First-principles data

When [Pb(C3H4N2)2(H2O)2]²⁺ in aqueous solution (seesaw, singlet, ligand bound by 2 ring N, protonated at ring N ×2; ligand, in any protonation state: imidazole) is calculated with B3LYP-D4/C-PCM with 12 explicit outer waters, the mean lead–ring nitrogen bond length is 2.445 angstrom, the mean Pb–O(aqua) distance is 2.583 angstrom, the number of H-bonds donated to outer-shell waters is 6 and the number of H-bonds accepted from outer-shell waters is 2.